Calculated properties

Calculations on interstitial N at the coincidence interface of tetragonal MoSi2(110) with two sheets of graphene (one solute atom per 0.71 nm², matched at 4:13 surface cells, rotated by 13.9°, graphene strained by 2.1% and 1.8%) with RPBE+D4 (remark: not checked against measurements; an idealized interface, with no sites tried inside the graphene) yield a segregation energy for the energetically preferred site, interstitial solute in bulk MoSi2 as reference (negative = stable segregation) of -4.15 eV.
Calculations on interstitial F at the (112)[1-10] symmetric tilt grain boundary in C11b MoSi2 (most stable interstitial site, one solute atom per 0.82 nm²) with r2SCAN (remark: not checked against measurements) yield a segregation energy from the MoSi2 lattice interior, interstitial reference site (negative = stable segregation) of -3.12 eV.